Calculated properties

Crystal, Space group, System, Functional, Remark, Result
MoS4Ta, #59, -, HSE06+D3(BJ), -, density of states within about 0.4 eV of the Fermi energy 0.297 states/eV per atom
RhCo3, P-6m2, -, PBEsol, -, formation energy 0.07 eV per atom
Co3Ru2, #123, -, r²SCAN, -, net magnetization 1.10 μB/atom
Ta2CrAg, P4/mmm, -, HSE12s, -, density of states within about 0.2 eV of the Fermi energy 0.623 states/eV per atom; average Fermi velocity 4.241 10⁵ m/s
LiO4RbW, #173, -, PET-OMat-S (machine-learned potential), doubtful: the cell is unstable against strain in DFT, elastic tensor component C11 32.15 GPa; elastic tensor component C12 11.24 GPa; elastic tensor component C13 10.21 GPa; elastic tensor component C33 47.84 GPa; elastic tensor component C44 -16.70 GPa
Ca2SnTe3, #164, -, evGW0@PBEsol, -, calculated electronic band gap 1.95 eV
Al4AsBi6In3, #160, +1.6% strain applied along the [0001] axis, PET-OMat-S+D3(BJ) (machine-learned potential), -, mean atomic volume 33.7 Å^3/atom
Cu2Pd3Sr, #191, -, PET-OMat-S (machine-learned potential), -, G_VRH 43.84 GPa; VRH Young's modulus 114.0 GPa; elastic tensor component C11 142.8 GPa; elastic tensor component C12 61.71 GPa; elastic tensor component C13 68.01 GPa; elastic tensor component C33 183.5 GPa
AgCuO4Sb2, #31, -, MACE-MPA-0 (machine-learned potential), doubtful: it relaxed to a cell whose proportions differ from the given one's by over 8%, lowest q = 0 optical phonon frequency ν_opt (minus sign if imaginary) 18.53 cm⁻¹
NbS2Se2Sn, #164, (0001) in-plane biaxial strain of +1%, rev-vdW-DF2, -, mean atomic volume 22.5 Å^3/atom
Al2CuInO5, #156, -, r²SCAN+rVV10, -, mean atomic volume 10.5 Å^3/atom
LiLuO2, #141, (110) in-plane biaxial strain of +1.5%, HSE06, -, calculated minimum vertical band gap 5.587 eV
InNiPdSn, #99, -2.4% strain applied along the [001] axis, r²SCAN, -, density of states within about 0.2 eV of the Fermi energy 0.362 states/eV per atom; average Fermi velocity 6.895 10⁵ m/s; strain energy Es 4.892 meV/atom; uniaxial tensile stress (negative in compression) -3.890 GPa
FeLiS2, #141, -, PBEsol, -, mean atomic volume 14.3 Å^3/atom
Hf4N6NbW, #38, -, r²SCAN, -, mean atomic volume 11.2 Å^3/atom
Ag2AlGaSe6Zn2, #1, -, PBEsol, doubtful: the gap is so narrow that the bands may be inverted, hole effective mass (harmonic mean over directions) 0.819 m0
HgO7V2Zn, #5, "C2 ordered phase, 33% dissimilar pairs", PBEsol, -, mean atomic volume 13.5 Å^3/atom
Sc2SeTe2, #166, -, r²SCAN+rVV10, -, B0 33 GPa
P4Pb2SiSn, #82, -, PBEsol, doubtful: the cell is unstable against strain in DFT, elastic tensor component C11 114.8 GPa; elastic tensor component C12 62.02 GPa; elastic tensor component C13 37.61 GPa; elastic tensor component C33 37.33 GPa; elastic tensor component C44 15.72 GPa
CaLa2O6Rh, #148, -, PBEsol, -, D_calc 6.422 g/cm3; average distance from each atom to its closest neighbor 2.088 Å; length of lattice vector a 5.868 Å; c lattice constant 13.44 Å; mean bond length between the Rh site and its 6 nearest neighbours 1.986 Å
MoS8Sn2Ti, #10, -, r²SCAN+D3(BJ), -, mean atomic volume 21.0 Å^3/atom
Ag2SnCl6, R-3, -, evGW@r²SCAN, -, calculated electronic band gap 4.76 eV
Ti3VC2P2, P-3m1, +1.2% uniaxial strain along [0001], r²SCAN+D3(BJ), -, mean atomic volume 12.0 Å^3/atom
O6Sb2Te, #68, -, HSE06, -, absorption edge at α = 10 μm⁻¹ 3.388 eV; reflectivity R(λ = 589 nm) 17.08 %; 589 nm refractive index 2.409; k (589 nm) 0.000; 193 nm refractive index 2.590; k (193 nm) 1.162
AuOSY, #67, -, HSE06, -, D_calc 7.858 g/cm3; average distance from each atom to its closest neighbor 2.317 Å; length of lattice vector a 5.575 Å; b-axis lattice constant 5.604 Å; c lattice constant 9.034 Å; mean bond length between the S site and its 2 nearest neighbours 2.386 Å
Cu3Nb2Ru, #194, in the unit cell of Nb2RuAl3, HSE06, -, calculated electronic band gap 0.00 eV
Au4W, #139, -, r²SCAN+D3(BJ)+SOC, -, mean atomic volume 16.6 Å^3/atom
SbIn3Te6, P21/m, -, SevenNet-l3i5+D3(BJ) (machine-learned potential), -, G_VRH 10.37 GPa; VRH Young's modulus 27.39 GPa; polycrystalline Poisson's ratio ν (Hill average) 0.321; isotropic aggregate VP 2.476 km/s; vt (polycrystal) 1.272 km/s; Debye temperature ΘD from the average sound velocity 133.7 K
Pt2Ge2TeSe, P21, +2% uniaxial strain along [010], GW (G₀W₀@HSE06), -, calculated minimum vertical band gap 1.414 eV
IrSiU, #62, (001) in-plane biaxial strain of +0.5%, r²SCAN, -, net magnetization 0.60 μB/atom
Bi2FeO6Ti, #148, -, r²SCAN, -, net magnetization 0.40 μB/atom
Ba2PtPdSn4, Amm2, -, PBEsol, -, mean atomic volume 26.5 Å^3/atom